crystal; case; theory; remark; bond dissociation energy at 0 K [eV]
the gas-phase dissociation TiCp(NH2)3 → TiCp(NH2)2 + NH2; -; PBE0-D3(BJ)//ωB97X-D3(BJ); not checked against measurements; 3.05
vapor-phase elimination of atomic H from CHF2O to give COF2; parent molecule: difluoromethoxy radical; ωB97M-V//ωB97X-D3(BJ); not checked against measurements; 0.21
gas-phase dissociation CMe2 → CMe + CH3; -; PBE0-D3(BJ)//ωB97X-D3(BJ); "not checked against measurements; a ground state's spin is unsure"; 3.50
vapor-phase elimination of atomic Cl from FeOCl2 to give FeOCl; -; CCSD(T)//ωB97X-D3(BJ); "not checked against measurements; some of this molecule's thresholds have a large triples correction; a ground state's spin is unsure"; 2.30